Simulation summary

LDA gives AgBC₄P₄ in P-43m a volume of 26.8 Å³ per atom. r²SCAN predicts that the neutral Sb vacancy in Cs₂Sb₂Ti in Ibam (supercell size: 30 atoms) has a net spin moment of the cell of 3 μB and a largest spin moment on one atom of 1.209 μB. PBEsol gives Al₂CoCu₈Pt₃ in Pm a density of states within about 0.4 eV of the Fermi level of 0.530 states/eV per atom, a spin polarisation near the Fermi level of -29.94 %, a largest spin moment on one atom of 1.745 μB and an energy of mixing from Pt2Cu4Al and Co2Cu4Al in the R3m structure of 13.90 meV/atom. r²SCAN gives Ba₂CoMn₂NiP₄ in C222 a density of states within about 0.4 eV of the Fermi level of 0.480 states/eV per atom, a shear modulus (Hill average) of 61.05 GPa, a Young's modulus (Hill average) of 150.9 GPa, an energy of mixing from BaMnCoP2 and BaMnNiP2 in the I-4m2 structure of -8.175 meV/atom, a Poisson's ratio (Hill average) of 0.236 and a longitudinal speed of sound in a polycrystal of 5.532 km/s. vdW-DF2 predicts that an Au-for-Mg substitution in ordered Mg₀.₅Cd₀.₅S in P-4m2 (substituted fraction x = 1/8) has a net spin moment of the cell of 0.994 μB and a largest spin moment on one atom of 0.290 μB. HSE06 gives Bi₂CSc₄ in I4/mmm a volume of 21.7 Å³ per atom. HSE06 gives Ag₂BaF₈Ir in P2/m a largest spin moment on one atom of 0.625 μB. rVV10 predicts that a 2D form of STeW in Pm (number of layers: 2) has a calculated smallest direct gap of 1.152 eV. OFR2 gives a Mg-for-Cr substitution in beta-chromium(III) arsenate (substituted fraction x = 1/8) a net spin moment of the cell of 20 μB and a largest spin moment on one atom of 2.778 μB. HSE06 predicts that the neutral Pt vacancy (next to 12 Pt) in MoPt₃ in P4/mmm (36-atom simulation cell, Mo-rich chemical potentials) (remark: doubtful: it includes the strain energy of another functional's geometry) has a formation energy of 1.44 eV. PBEsol gives a neutral As interstitial in BeAs2 in P21/c (48-atom cell, As-rich) a formation energy of 2.47 eV. PET-OMat-S (machine-learned potential) gives ordered MnMo₀.₅W₀.₅PtNi in Fmmm a transverse speed of sound in a polycrystal of 2.736 km/s and an elastic Debye temperature of 381.7 K.